First-principles data

When the band of the bend of OH bonded to Si (mixed with the Si-O stretch of OH bonded to Si; 3 modes per cell) at the reacting site after the step O-H* + MoCl5 → O-MoCl4* + HCl on OH-terminated α-cristobalite SiO<sub>2</sub>(101) with 4.9 single Si-OH groups per nm² (1.6 nm² surface cell) is calculated with r²SCAN+rVV10 (remark: such values missed their lab check in r2SCAN+rVV10; the product may have lower forms), the minimum harmonic wavenumber among the band's modes is 867 1/cm and the highest harmonic frequency in the band is 898 1/cm. We ran harmonic transition-state theory on RPBE//rev-vdW-DF2 on the reaction AlH3(N(CH3)3)* → AlH2(N(CH3)3)* + H* on Al-terminated RuAl(100) precovered with 3.1 (Cp) per nm² (1.61 nm² cell) (remark: may be too fast, as any rise to the separated fragments isn't counted) and found that its base-10 logarithm of the reaction probability per incident gas molecule at 300 °C, if not blocked by the layer is -17.1. When an O atom (bonded to 1 Ga and 2 Zn; 2.56 Å from the defect) at interstitial H (charge -1; as a hydroxyl; nearest metals Ga at 2.3 Å, Ga at 2.5 Å, Ga at 2.5 Å, Zn at 3.0 Å and Zn at 3.5 Å) in amorphous Ga-Zn oxide (Ga:Zn = 1:2) is calculated with DFT-r2SCAN (remark: such values missed their lab check; a learned potential made the glass; metals trap two of the electrons, and in HSE06 such forms are almost never as stable as charge +1), the NQCC C_Q for ¹⁷O is 4.59 MHz and the electric-field-gradient (EFG) asymmetry η is 0.69. We ran rev-vdW-DF2 on r²SCAN+rVV10 geometries on one N2 molecule in non-crystalline Y<sub>2</sub>O<sub>3</sub> (most stable site in a single supercell, center 1.41 Å from the nearest unperturbed host atom, shortest guest–host distance d(N–O) = 2.51 Å) (remark: not checked against measurements; a learned potential made the glass; bonds of the glass change; counted from a lower form of the glass) and found that its solution energy E<sub>sol</sub> (gas-phase reference, negative = bound) is 0.33 eV. We ran HSE06 on r²SCAN geometries on a Zn atom (bonded to 4 O; 2.73 Å from the defect) at an O vacancy with one H 2.8 Å away (charge -1; as H on metal; the missing O was bonded to 1 In, 1 Ga and 2 Zn; the metals nearest to the vacant site are Ga at 1.5 Å, In at 1.8 Å, Zn at 2.7 Å, Zn at 2.9 Å and Zn at 3.0 Å) in a-In–Ga–Zn–O with cation ratio In:Ga:Zn = 3:1:2 (remark: such values missed their lab check; a learned potential made the glass; it may ionize in a larger cell; metals trap two of the electrons, and in HSE06 such forms are almost never as stable as charge +1) and found that its C_Q(⁶⁷Zn) is 46.5 MHz. We ran DFT-r2SCAN on an O vacancy holding one H (charge 0; as H on metal; the missing O was bonded to 2 Ga and 1 Zn; nearest metals Ga at 1.7 Å, Ga at 1.8 Å, Zn at 2.0 Å, Zn at 3.8 Å and In at 3.8 Å) in amorphous InGaZnO<sub>4</sub> (a-InGaZnO<sub>4</sub>) (remark: not checked against measurements; a learned potential made the glass; it may ionize in a larger cell; this form is never the stable one in HSE06) and found that its standard deviation σ of the entire In, Ga and H hyperfine pattern in ESR is 86.6 mT, its standard deviation of the complete electron paramagnetic resonance line shape from hyperfine coupling to all indium, gallium and hydrogen nuclei but the single largest contributor is 7.5 mT and its participation ratio P of the spin distribution (~170-atom cell, whole cell = 1) is 0.034. When Mg on Hf's site next to S on O's site in monoclinic HfO2 (space group P21/c) (charge +1, spin 1/2, on the O site with 3 Hf at a mean 2.08 Å, about C1 symmetry, nucleus: Mg with 6 O at 2.00 to 2.47 Å and 1 S at 2.43 Å, part of the defect, 2.43 Å from the atom with the most spin) is calculated with PBEsol on HSE06 geometries (remark: this charge is never the stable one; the isotropic part lacks core polarization), the isotropic part of the ²⁵Mg hyperfine tensor is 1.00 MHz and the axial component b of the ²⁵Mg hyperfine tensor (A<sub>∥</sub> = A<sub>iso</sub> + 2b) is -0.16 MHz. When a TiO<sub>2</sub>/GeO<sub>2</sub> superlattice (rutile phase, (101) stacking) (2 + 2 cation planes per period, cell relaxed to zero stress, P21/c) is calculated with r²SCAN+rVV10 (remark: not checked against measurements), the mean bond distance around Ti is 1.940 Å, the shortest Ti bond length is 1.860 Å, the effective CN of Ti atoms is 5.8, the maximum Ti displacement from the ideal position is 0.14 Å, the mean bond distance around Ge is 1.898 Å and the shortest Ge bond length is 1.872 Å. We ran rev-vdW-DF2//r²SCAN+rVV10 on the etch step *GaF2 + HF(g) → *GaF2-F + H (on 1 P), where F is shared with Ga (HF splitting its H-F bond; once the site has reacted with 2 HF) on bare GaP(110) (1.25 nm² cell) (remark: not checked against measurements; a barrierless path may exist) and found that its activation barrier from an intermediate is 0.52 eV, its transition-state energy vs. reactants at infinite separation is -0.67 eV and its backward barrier from an intermediate is 0.59 eV. When O interstitial (O_i) near the interface, o-Hf<sub>0.5</sub>Zr<sub>0.5</sub>O<sub>2</sub>(100) on a-SiO<sub>2</sub> (0.4 Å into the orthorhombic Hf0.5Zr0.5O2 from interface 1, bonded to 1 Hf + 2 O at charge +2, bonded to 1 Hf + 1 Si + 1 Zr at charge -2, Fermi level at the VBM of orthorhombic Hf0.5Zr0.5O2, against O2 molecules) is calculated with DFT-r2SCAN (remark: one site in one model; the defect moves or rebonds away from this site; not checked against measurements), the E<sub>f</sub> (q = 0) is 0.97 eV, the E<sub>f</sub> (q = -1) is 2.63 eV and the E<sub>f</sub> (q = -2) is 3.47 eV. We ran r²SCAN+rVV10 on a single Mn adatom at a close-packed step of Ta(110) (remark: this method missed its lab check on metal adatoms; functionals disagree on its spin; the slab's magnetism may be an artefact) and found that its step-foot adsorption energy, E<sub>ads</sub> = E(slab+atom) − E(slab) − E(atom) is -3.921 eV. When Se replacing O in monoclinic zirconia (space group P2<sub>1</sub>/c) (net charge +3, electron spin 1/2, host O site with 3 bonds to Zr averaging 2.09 Å, symmetry close to C1) is calculated with r²SCAN on HSE06 geometries (remark: this charge is never the stable one), the total spin population on the O atoms is 0.48 electrons, the total spin population on the Se atoms is 0.46 electrons and the total spin population on the Zr atoms is 0.07 electrons. We ran ωB97M-V//r²SCAN+rVV10 on the reaction Zr* + 4 F* + Hhfac(g) → Zr vacancy + ZrF3(hfac)(g) + HF(g) at a top Zr atom (originally bonded to 6 F; already out on the surface, 6.4 Å from its lattice site) on fluorinated (-111) surface of monoclinic ZrO<sub>2</sub> with 18.0 F atoms per nm² (rebuilt surface geometry, in-plane cell area 1.33 nm²) (remark: r2SCAN+rVV10 missed its lab check on which materials etch; the surface has many rebuilt forms, and lower ones may exist; the surface is metastable, as it has a lower form) and found that its ΔE<sub>overall</sub> per atom removed is 2.41 eV. When the reaction of Co(CH<sub>2</sub>CHCH<sub>2</sub>)(CO)<sub>3</sub> with H<sub>2</sub>O<sub>2</sub> to form Co(OOH)(CO)<sub>3</sub> and CH<sub>3</sub>CHCH<sub>2</sub> in the gas phase is calculated with ωB97M-V//ωB97X-D3(BJ), the Eckart-barrier tunnelling transmission coefficient at 100 °C for the highest saddle point along the triplet reaction path is 3.4, the Eckart-barrier tunnelling transmission coefficient at 200 °C for the highest saddle point along the triplet reaction path is 2, the Eckart-barrier tunnelling transmission coefficient at 300 °C for the highest saddle point along the triplet reaction path is 1.6 and the Eckart-barrier tunnelling transmission coefficient at 400 °C for the highest saddle point along the triplet reaction path is 1.4. We ran DFT-r2SCAN on a Zn atom (bonded to 3 O; to 4 O without the defect; 2.35 Å from the defect) at an O vacancy with one H 2.3 Å away (charge -1; as H on metal; the missing O was bonded to 1 In and 4 Zn; the metals nearest to the vacant site are Zn at 1.5 Å, Zn at 1.7 Å, Zn at 2.0 Å, Zn at 2.4 Å and In at 2.4 Å) in amorphous oxide of In and Zn in the atomic ratio 1:5 (remark: not checked against measurements; a learned potential made the glass; it may ionize in a larger cell; metals trap two of the electrons, and in HSE06 such forms are almost never as stable as charge +1; without the cell's charged background, about 0.2 eV higher per unit of positive charge; with the core hole its sign may differ) and found that its initial-state Zn 1s binding energy relative to the average for zinc in the defect-free film is 0.66 eV and its Zn 1s binding energy shift in the initial-state approximation, relative to the same atom without the defect is 0.62 eV. We ran RPBE//r²SCAN+rVV10 on the reaction 1/2 Br2(g) → Br(surface) on Br/4H-SiC(11-20) at 3.7 Br per nm², starting from the bare surface (1.07 nm² supercell) (remark: r2SCAN+rVV10 missed its lab check on metals) and found that its cumulative average reaction energy up to this coverage, starting from zero is -1.35 eV and its mean energy of reaction for raising the coverage from 1.9 per nm² to this value is -1.32 eV.